First-principles data

When GeZr2O6 (space group #21) is calculated with SevenNet-l3i5 (machine-learned potential), the incompressibility is 69 GPa.
When a sheet of InGaSSe (+3% biaxial strain in its plane) is calculated with PBE+D3(BJ) (remark: doubtful), the electron affinity is 4.88 eV.
We ran PBE on PtRu5 (space group Pmmm) and found that its V/N is 14.1 Å3/atom.
We ran PBE on In3AlO6 (space group R3) and found that its V/N is 12.2 Å3/atom.